Computed values

With rev-vdW-DF2, we obtain for the decomposition of TiF$_{4}$* to TiF$_{3}$* + F* over aluminum-terminated Al$_{3}$Ti(110) with preadsorbed hydrogen (17.1 atoms/nm²) (1.4 nm² cell) (remark: the layer rearranges into a higher form than its reference, and a lower one may exist; the search may have missed a lower arrangement of the layer) a titanium-fluorine distance in the activated complex (bond being broken) of 3.75 Å, a transition-state imaginary-mode wavenumber with immobile slab atoms, sign dropped of 54 cm-1, a net atomic Bader charges summed over the adsorbate in the transition state of -2.14 e and an E$_{ZPE}$(TS) − E$_{ZPE}$(IS) of -0.02 eV.
Calculations on the reaction TiF4* + H* → TiF3* + HF* on Si/Ti-terminated Ti5Si3(0001) with rev-vdW-DF2 (remark: the program warned about an electronic state) yield a titanium-fluorine distance in the activated complex (bond being broken) of 2.10 Å, a d$_{TS}$(F-H), forming bond of 1.23 Å, a transition-state imaginary-mode wavenumber with immobile slab atoms, sign dropped of 1088 cm-1, a net atomic Bader charges summed over the adsorbate in the transition state of -1.01 e and an E$_{ZPE}$(TS) − E$_{ZPE}$(IS) of -0.10 eV.